Calculations on Ba₂CuO₂F₂ (#139) (at 2 GPa) with r2SCAN meta-GGA yield a volume change of -2.123 %.
Calculations on Sr₂HfTiO₆ (#123) (at 2.5 GPa) with HSE06 hybrid DFT yield a volume change of -1.317 %.